Computed values

vdW-DF-C09 gives Hg2Ga2S3Se [Cm, monoclinic] a density of states within about 0.2 eV of the Fermi level of 0.380 states/eV per atom.
DFT (PBEsol) gives MgHfIrIn [F-43m, cubic] a density of states within about 0.2 eV of the Fermi level of 0.431 states/eV per atom, a mean Fermi velocity of 3.957 10⁵ m/s, a shear modulus (Hill average) of 34.01 GPa, a Young's modulus (Hill average) of 94.14 GPa, an elastic constant C11 of 151.7 GPa and an elastic constant C12 of 126.8 GPa.
r2SCAN+SOC predicts that Au2Cu2SnSb [I4mm] (+2% biaxial strain in the (001) plane, other dimensions held) has a density of states within about 0.2 eV of the Fermi level of 0.290 states/eV per atom.
DFT (PBEsol) predicts that Mo3Ag [Immm, orthorhombic] has a density of states within about 0.2 eV of the Fermi level of 0.784 states/eV per atom, a mean Fermi velocity of 4.015 10⁵ m/s, a shear modulus (Hill average) of 75.64 GPa, a Young's modulus (Hill average) of 204.6 GPa, a Drude plasma energy (mean over directions) of 5.155 eV and a resistivity times mean free path, ρλ (mean over directions) of 8.730 10⁻¹⁶ Ω m².
DFT (LDA) gives Zn2PS4 [I-42m, tetragonal] a density of states within about 0.2 eV of the Fermi level of 0.481 states/eV per atom.
MS0 predicts that AgCu2AuSn2 [I4mm] has a density of states within about 0.2 eV of the Fermi level of 0.299 states/eV per atom.
r2SCAN+D3(BJ) predicts that 1T-titanium(IV) selenide (ε_[1-100] = -2.4%, uniaxial) has a density of states within about 0.2 eV of the Fermi level of 0.239 states/eV per atom, a mean Fermi velocity of 3.654 10⁵ m/s, an energy relative to the unstrained cell of 4.738 meV/atom and a uniaxial stress, positive in tension of -2.842 GPa.
DFT (PBEsol) predicts that MnAuF6 [R-3, rhombohedral] has a density of states within about 0.2 eV of the Fermi level of 0.615 states/eV per atom, a spin polarisation near the Fermi level of 98.86 % and a largest spin moment on one atom of 2.482 μB.